- tetragonal Cd2 Mg1 Te4 Zn1 in I-4, No. 82: hybrid DFT (HSE06) complexity factor of the holes in HSE06 1.8, hole mass in HSE06, in the lightest direction 0.61 mₑ, hole mass in HSE06, in the heaviest direction 0.61 mₑ, least vertical distance from the holes' band to the next, near its edge, in HSE06 0.00 eV, assured complexity factor of the holes in HSE06 1.8, assured density-of-states mass of the holes in HSE06 0.91 mₑ
- monoclinic Fe1 Pt1 Sb4 in P2/m, No. 10: DFT (r2SCAN) bulk modulus 92 GPa